Computed values

[r2SCAN] amorphous In-Ga-Zn oxide (In:Ga:Zn = 4:2:3), In atom (bonded to 5 O; 3.36 Å from the defect) at an O vacancy (charge 0; the missing O was bonded to 3 In; nearest metals In at 1.5 Å, In at 2.1 Å, In at 2.5 Å, Zn at 2.8 Å and Zn at 3.3 Å) (remark: not checked against measurements; a learned potential made the glass; with the core hole its sign may differ): In 1s binding energy shift without final-state effects, relative to the In average in the defect-free film = 0.15 eV, initial-state indium 1s core-electron binding energy minus that of the same atom without the defect = -0.03 eV
[B2GP-PLYP-D3(BJ)//ωB97X-D3(BJ)] the gas-phase dissociative electron attachment e⁻ + NiFCl → NiCl⁻ + F (remark: not checked against measurements; a ground state's spin is unsure): 0 K thermochemical limit for the reaction = 3.55 eV
[PBEsol on r2SCAN geometries] TiSi2 in Fddd, magnesium at an interstitial site (remark: not checked against measurements; a lower, disordered structure isn't counted; it pushes an atom of Si off its site): impurity formation energy of Mg with μ_Mg = E_bulk(Mg) = 4.03 eV
[HSE06 on r2SCAN geometries] non-crystalline In–Ga–Zn oxide with [In]:[Ga]:[Zn] = 1:1:2, O atom (bonded to 2 In, 1 Ga and 1 Zn; 2.39 Å from the defect) at an O vacancy holding one H (charge +1; as H on metal; the missing O was bonded to 1 In, 1 Ga and 1 Zn; nearest metals Ga at 1.6 Å, In at 2.1 Å, Zn at 2.4 Å, Zn at 3.2 Å and Zn at 3.3 Å) (remark: such values missed their lab check; a learned potential made the glass): nuclear quadrupole coupling constant C_Q of ¹⁷O = -3.59 MHz
[r2SCAN on HSE06 geometries] wurtzite AlN in P63mc, magnesium on the aluminum site, charge 0, spin 1/2, about C3v symmetry, nucleus: Al with 4 N at 1.84 to 1.91 Å, 3.78 Å from the atom with the most spin, mean of 6 alike: Voronoi spin population of the atom = -0.001 electrons
[rev-vdW-DF2//r2SCAN+rVV10] a-Ta2O5 (4.7 OH/nm²), H2 adsorbed on a full inhibitor layer of butylphosphonic acid (bound by BuPO3H2 + OH* → PC4H10O3* + H2O; 4.7 per nm²), 1.27 nm² cell (remark: r2SCAN+rVV10 missed its lab check on layers' densities and losses; one patch of a glass that a learned potential made; the reference surface relaxed to a lower form; the slab has a lower form): molecular ΔE_ads (negative for binding) = -0.15 eV
[r2SCAN-D4//ωB97X-D3(BJ)] H⁻ + TaHCl⁺ ion-pair channel of gas-phase TaH2Cl under electron impact (remark: not checked against measurements): 0 K thermochemical limit for the reaction = 9.97 eV
[scalar-relativistic CCSD(T)] isolated neutral Sc–Br atom pair, lowest electronic state found, head-on collision, by centre-of-mass energy (remark: not checked against measurements): internuclear separation at closest approach for E = 1 eV = 1.806 Å, internuclear separation at closest approach for E = 3 eV = 1.733 Å, internuclear separation at closest approach for E = 10 eV = 1.575 Å, internuclear separation at closest approach for E = 30 eV = 1.351 Å, internuclear separation at closest approach for E = 300 eV = 0.795 Å, internuclear separation at closest approach for E = 1000 eV = 0.543 Å
[PBEsol ΔSCF on r2SCAN geometries] diamond cubic Si, germanium–selenium complex (Ge_Si–Se_Si), charge 0, atom: Si with 3 Si at 2.33 to 2.34 Å and 1 Se at 2.49 Å, 2.5 Å from the defect (remark: such values missed their lab check; one k-point can split like atoms by about 0.3 eV; the frozen core may make Si's shifts 10 to 20% too large): Si 2p binding energy shift with respect to the pristine bulk = 0.29 eV
[PBEsol on rescaled r2SCAN geometries] CuAl2 in I4/mcm, freestanding 1.84 nm (110) film, 17 atomic layers, both faces Al-terminated and cut 1.35 Å above the next Al layer, 300 K, current along [1-1-1] (remark: not checked against measurements): ballistic conductance per unit width at E − EF = -0.2 eV = 20.6 G₀/nm, ballistic conductance per unit width at E − EF = -0.1 eV = 20.0 G₀/nm, ballistic conductance per unit width at E − EF = +0.1 eV = 19.0 G₀/nm, ballistic conductance per unit width at E − EF = +0.2 eV = 17.9 G₀/nm
[r2SCAN ΔSCF on r2SCAN+rVV10 geometries] OH-terminated α-cristobalite SiO2(101) bearing 4.9 single Si–OH groups per square nanometer, N atom (in C8H18MoN2; bonded to C and Mo; accepting an H bond from O; one of 2 alike) of the adsorbed product of the step O-Mo(NtBu)2(NMe2)* + H → O-Mo(NtBu)2* + HNMe2 (earlier: Mo(NtBu)2(NMe2)2 binds at O-H and loses NMe2 as HNMe2), coverage 0.61 per nm² (remark: not checked against measurements; the product may have lower forms): core-level N 1s binding-energy shift (relative to N bonded to C and Mo in gaseous Mo(NtBu)2(NMe2)2) = 0.76 eV, initial-state part of the N 1s shift (relative to N bonded to C and Mo in gaseous Mo(NtBu)2(NMe2)2) = 1.08 eV, final-state (screening) part of the N 1s shift (relative to N bonded to C and Mo in gaseous Mo(NtBu)2(NMe2)2) = -0.32 eV
[scalar-relativistic CCSD(T)] an isolated pair of neutral K and Os atoms, lowest electronic state found, head-on collision, by centre-of-mass energy (remark: not checked against measurements): internuclear separation at closest approach for E = 300 eV = 0.844 Å, internuclear separation at closest approach for E = 1000 eV = 0.613 Å
[HSE06] V_O near the a-Al2O3/a-InGaZn4O7 interface, 3.8 Å into the amorphous InGaZn4O7 from interface 2, at a site bonded to 1 Ga + 1 In + 1 Zn (remark: one site in one model; the glass itself may hold the carrier; the defect moves or rebonds away from this site; a nearby site is lower; a lower state of another sort isn't counted; not converged with the cell's size; a lower structure may be missing; this method missed its lab check; includes rebonding): offset ΔQ of the potential energy minima in the configuration coordinate diagram, +2/0 = 25.2 amu^½ Å
[ωB97M-V//ωB97X-D3(BJ)] gas-phase dissociative electron attachment e⁻ + GeHMeCl → GeHMe + Cl⁻ (remark: not checked against measurements): 0 K thermochemical limit for the reaction = -0.52 eV
[r2SCAN+rVV10] GaN with 8.33% cation-site Sc doping in the layered-hexagonal (h-BN-type) phase, layers held planar, clamped to the wurtzite phase's (0001) plane at +2% biaxial strain, one quasi-random Ga44Sc4N48 cell (remark: not checked against measurements): unit-cell dimension a = 3.270 Å, c-axis lattice parameter = 4.818 Å
[RPBE-D3//r2SCAN+rVV10] W(CO)6 adsorbed on β-Si3N4(0001) with 6.0 NH2 and 6.0 NH per nm², coverage 0.67 per nm², intact (remark: not checked against measurements; at best metastable, as a reacted form is lower in r2SCAN+rVV10): adsorbate binding energy Eb (more negative = stronger binding) = -0.43 eV